Within r2SCAN on r2SCAN+rVV10 geometries, a surface N atom (bonded to 2 H and Si; accepting an H bond from N, donating an H bond to N; 1.0 Å below the surface's top heavy atom; one of 5 alike) of non-crystalline Si3N4 functionalized with NH2 at 4.3 groups/nm² and NH at 4.3 groups/nm² (remark: one small patch, and a learned potential made the glass; the surface is metastable, as it has a lower form) is found to have a ground-state QTAIM charge of N of -1.65 e, a N Bader charge (core-hole state, incl. hole charge) of -1.42 e and a max–min spread in initial-state N 1s chemical shifts among like atoms of 0.66 eV.